Calculated properties

According to PET-OMat-S (machine-learned potential), Pd4PtNb (Cmmm, orthorhombic) (remark: without LO-TO splitting) has an ω_max(Γ) of 196 cm⁻¹.

According to PET-OMat-S (machine-learned potential), AlIrLa (P-62m, hexagonal) (remark: without LO-TO splitting) has an ω_max(Γ) of 313 cm⁻¹.